Computed values

Mg6Pt5Ag (P2/m) was studied in DFT (PBEsol), where its θD from elastic constants equals 314.6 K. Within DFT (PBEsol), ZnSi2O5 (Cmcm) is found to have a θD from elastic constants of 646.7 K.